ordered Hf0.5Ti0.5N (P4/mmm, no. 123) by DFT (PBE) → average DOS within approximately ±0.4 eV of the Fermi level 0.413 states/eV per atom